Computed values

Q: What does r2SCAN ΔSCF on r2SCAN+rVV10 geometries give for a surface Mo atom (bonded to 10 Mo, and to N of the adsorbate; 0.2 Å above the adsorbate-free surface's top heavy atom; one of 3 alike) beside intact adsorbed ZrCp(NMe2)3 on pristine molybdenum (110) substrate (0.89 nm⁻² coverage) (remark: its lab check passed, but had no case like this)?
A: The Fermi-referenced Mo 3d5/2 XPS binding energy calibrated to a single measured peak is 227.85 eV, the Mo 3d5/2 core-level shift with respect to the substrate line is -0.05 eV, the Mo 3d5/2 initial-state shift vs. the substrate line is 0.06 eV and the final-state component of the Mo 3d5/2 CLS (referenced to the substrate line) is -0.11 eV.